First-principles data

HSE06 ΔSCF on r²SCAN+rVV10 geometries predicts that a surface Si atom (bonded to 4 O, and to N of the adsorbate; 1.4 Å below the adsorbate-free surface's top heavy atom) beside intact adsorbed SiH2(NHtBu)2 on dehydrated amorphous SiO$_2$ with strained, exposed Si sites and 1.4 free OH/nm² (surface coverage 0.69 nm⁻²) (remark: its lab check passed, but had no case like this; one small patch, and a learned potential made the glass; the surface is metastable, as it has a lower form) has a binding energy E$_b$ of the silicon 2p3/2 level with respect to the vacuum level of the surface without adsorbates (calibrated to one measured line) of 109.27 eV and an E$_B$(Si 2p3/2) − E$_B$(substrate Si 2p3/2) of 0.42 eV.
HSE06 ΔSCF on r²SCAN+rVV10 geometries gives a Si atom (in ClH2Si; bonded to 2 H and Cl, and to C of the surface) of reacted SiH2Cl2 (split into ClH2Si (on C and Si) and Cl (on Si)) on bare 4H-SiC(11-20) (coverage 0.93 per nm²) (remark: its lab check passed, but had no case like this; other products may be lower) a binding energy E$_b$ of the silicon 2p3/2 level with respect to the vacuum level of the surface without adsorbates (calibrated to one measured line) of 107.31 eV and an E$_B$(Si 2p3/2) − E$_B$(substrate Si 2p3/2) of 1.75 eV.
PBEsol ΔSCF on r²SCAN+rVV10 geometries gives a Si atom (bonded to 3 H and Si) of intact adsorbed Si2H6 on ZrO$_2$($\bar{1}$11) (monoclinic, clean surface) (surface coverage 0.75 nm⁻²) (remark: its lab check passed, but had no case like this; at best metastable, as a reacted form is lower) a binding energy E$_b$ of the silicon 2p3/2 level with respect to the vacuum level of the surface without adsorbates (calibrated to one measured line) of 104.72 eV.
RPBE ΔSCF on r²SCAN+rVV10 geometries gives a surface Si atom (bonded to 4 Ni and Si, and to Si of the adsorbate; 0.1 Å above the adsorbate-free surface's top heavy atom) beside intact adsorbed SiI4 on bare Pnma-NiSi(010) (shortest cell edge along b) (surface coverage 0.89 nm⁻²) (remark: its lab check passed, but had no case like this; the thin slab distorts; the surface is metastable, as it has a lower form; partly dissociated, with a bond stretched by over 18%; at best metastable, as a reacted form is lower) a Si 2p3/2 core-level binding energy (CLBE, Fermi-level reference, aligned to one measured peak) of 99.45 eV and an E$_B$(Si 2p3/2) − E$_B$(substrate Si 2p3/2) of -0.23 eV.
PBEsol ΔSCF on r²SCAN+rVV10 geometries predicts that a Si atom (in C3H9Si; bonded to 3 C, and to O of the surface) of reacted SiMe3(NHSiMe3) (split into C3H10NSi (on Hf) and C3H9Si (on O)) on HfO$_2$(001) (monoclinic, clean surface) (surface coverage 0.95 nm⁻²) (remark: its lab check passed, but had no case like this; the surface is metastable, as it has a lower form; other products may be lower) has a binding energy E$_b$ of the silicon 2p3/2 level with respect to the vacuum level of the surface without adsorbates (calibrated to one measured line) of 106.35 eV.
r²SCAN ΔSCF on r²SCAN+rVV10 geometries gives a Si atom (in SiH2; bonded to 2 H, and to 2 Si and 2 Ti of the surface) of reacted SiH3Cl (split into SiH3 (on Si and Ti) and Cl (on Ti)) on pristine C54 TiSi$_2$(001) (surface coverage 0.64 nm⁻²) (remark: its lab check passed, but had no case like this; the thin slab distorts; the surface is metastable, as it has a lower form; other products may be lower) a Si 2p3/2 core-level binding energy (CLBE, Fermi-level reference, aligned to one measured peak) of 99.99 eV, an E$_B$(Si 2p3/2) − E$_B$(substrate Si 2p3/2) of 1.02 eV, a Si 2p3/2 initial-state shift vs. the substrate line of 0.60 eV and a final-state relaxation term in BE(Si 2p3/2) − BE(substrate Si 2p3/2) of 0.42 eV.
HSE06 ΔSCF on r²SCAN+rVV10 geometries predicts that a Si atom (in Cl5Si2; bonded to 2 Cl and Si, and to O of the surface) of the adsorbed product of the step O-H* + Si2Cl6 → O-Si(SiCl3)Cl2* + HCl (SiCl3 = trichlorosilyl) on Ge(100)-(2×1) with every dimer capped by one OH and one H, the OH groups aligned on one side of the row (surface coverage 0.78 nm⁻²) (remark: its lab check passed, but had no case like this; the product may have lower forms) has a binding energy E$_b$ of the silicon 2p3/2 level with respect to the vacuum level of the surface without adsorbates (calibrated to one measured line) of 107.39 eV.
HSE06 ΔSCF on r²SCAN+rVV10 geometries predicts that a surface Si atom (bonded to 3 N; 0.2 Å below the adsorbate-free surface's top heavy atom; Si-N 1.64 to 1.67 Å) beside reacted SiCl4 (split into Cl2Si (on N) and 2 × Cl (on Si)) on bare (10$\bar{1}$0) β-Si$_3$N$_4$ (surface coverage 0.76 nm⁻²) (remark: its lab check passed, but had no case like this; other products may be lower) has a binding energy E$_b$ of the silicon 2p3/2 level with respect to the vacuum level of the surface without adsorbates (calibrated to one measured line) of 108.65 eV and an E$_B$(Si 2p3/2) − E$_B$(substrate Si 2p3/2) of 1.21 eV.
r²SCAN ΔSCF on r²SCAN+rVV10 geometries predicts that a Si atom (bonded to 2 H and 2 N, and to 2 Cu of the surface) of intact adsorbed SiH2(NHtBu)2 on uncovered (111) face of copper (surface coverage 0.67 nm⁻²) (remark: its lab check passed, but had no case like this) has a Si 2p3/2 core-level binding energy (CLBE, Fermi-level reference, aligned to one measured peak) of 100.88 eV.
r²SCAN ΔSCF on r²SCAN+rVV10 geometries gives a surface Si atom (bonded to 2 O and N, and to O of the adsorbate; 1.7 Å below the adsorbate-free surface's top heavy atom) beside reacted O3 (split into O2 (on Si) and H2NO (with NH2 from the slab, with no bond to the surface)) on amorphous Si2N2O with 1.7 NH2, 3.4 OH and 3.4 NH per nm² (coverage 0.85 per nm²) (remark: its lab check passed, but had no case like this; one small patch, and a learned potential made the glass; the surface is metastable, as it has a lower form; other products may be lower) a binding energy E$_b$ of the silicon 2p3/2 level with respect to the vacuum level of the surface without adsorbates (calibrated to one measured line) of 107.32 eV, an E$_B$(Si 2p3/2) − E$_B$(substrate Si 2p3/2) of 0.66 eV, a Si 2p3/2 initial-state shift vs. the substrate line of 0.40 eV and a final-state relaxation term in BE(Si 2p3/2) − BE(substrate Si 2p3/2) of 0.26 eV.
HSE06 ΔSCF on r²SCAN+rVV10 geometries predicts that a Si atom (in C3H9Si; bonded to 3 C, and to O of the surface) of reacted SiMe3Cl (split into C3H9Si (on O) and Cl (on Al)) on (0001) face of alpha-phase Al$_2$O$_3$, hydroxylated to 5.1 terminally bound and 5.1 bridge-bonded OH per nm² (surface coverage 0.73 nm⁻²) (remark: its lab check passed, but had no case like this; other products may be lower) has a binding energy E$_b$ of the silicon 2p3/2 level with respect to the vacuum level of the surface without adsorbates (calibrated to one measured line) of 107.49 eV.
PBEsol ΔSCF on r²SCAN+rVV10 geometries gives a surface Si atom (bonded to 2 Si and Ge, and to C of the adsorbate; 0.4 Å below the adsorbate-free surface's top heavy atom) beside reacted Pt(MeCp)Me3 (split into C8H13Pt (on Ge and Si) and CH3 (on Si)) on bare Si0.5Ge0.5(100), with buckled dimers (p(2×2)) (coverage 0.82 per nm²) (remark: its lab check passed, but had no case like this; one random arrangement of the alloy; other products may be lower) a binding energy E$_b$ of the silicon 2p3/2 level with respect to the vacuum level of the surface without adsorbates (calibrated to one measured line) of 104.14 eV and an E$_B$(Si 2p3/2) − E$_B$(substrate Si 2p3/2) of -0.15 eV.
PBEsol ΔSCF on r²SCAN+rVV10 geometries predicts that a surface Si atom (bonded to 3 Si, and to F of the adsorbate; 2.0 Å below the adsorbate-free surface's top heavy atom) beside reacted XeF2 (split into Xe (with no bond to the surface), CH3F (with CH3 from the slab, with no bond to the surface) and F (on Si)) on Si(111), with one CH3 on each top Si atom (coverage 0.87 per nm²) (remark: its lab check passed, but had no case like this; other products may be lower) has a binding energy E$_b$ of the silicon 2p3/2 level with respect to the vacuum level of the surface without adsorbates (calibrated to one measured line) of 104.25 eV and an E$_B$(Si 2p3/2) − E$_B$(substrate Si 2p3/2) of 1.05 eV.